DFT results

MnCu2Br6, two-dimensional crystal, biaxially strained in plane by +1.5% / DFT (LDA) / electron affinity χ: 5.87 eV
BiAgPCl, two-dimensional crystal, biaxially strained in plane by +2% / rSCAN (remark: doubtful) / electron affinity χ: 3.43 eV
VS2, two-dimensional crystal, cell parameters taken from NbS2 / DFT-r2SCAN / electron affinity χ: 6.28 eV
GaS, two-dimensional crystal, uniaxially strained in-plane by +6%, normal to a shortest lattice vector / PBE0@PBE / electron affinity χ: 3.76 eV
GeSb2Se2Te2, sheet / DFT-r2SCAN (remark: doubtful) / electron affinity χ: 5.30 eV
SnSSe, sheet / DFT-PBEsol (remark: doubtful) / electron affinity χ: 5.38 eV
SnTiZrSe6, two-dimensional crystal, biaxially strained in plane by +2.4% / DFT-PBEsol / electron affinity χ: 5.44 eV
In6Se5S, sheet, +2% biaxial strain in its plane / MS2 / electron affinity χ: 4.51 eV
GeSb2Se4, two-dimensional crystal, biaxially strained in plane by -0.75% / DFT (LDA) (remark: doubtful) / electron affinity χ: 5.56 eV
InI, two-dimensional crystal / DFT-HSE06 / electron affinity χ: 2.49 eV
Ga2SeS, two-dimensional crystal / MS2 (remark: doubtful) / electron affinity χ: 3.53 eV
BiSbSeTe2, two-dimensional crystal, uniaxially strained by +1.5% along a shortest lattice vector / DFT-r2SCAN / electron affinity χ: 4.42 eV
CdSMoO6, two-dimensional crystal / DFT-r2SCAN / electron affinity χ: 5.81 eV
MoSSe, two-dimensional crystal, biaxially strained in plane by +4.8% / revPBE / electron affinity χ: 4.67 eV
Ge2NBr, two-dimensional crystal / DFT-PBE / electron affinity χ: 4.12 eV
ZnSnS2, sheet / DFT-r2SCAN (remark: doubtful) / electron affinity χ: 4.24 eV